Simulation summary

r2SCAN predicts that MgFeSi2N4 (Pc) has a K0 of 197 GPa.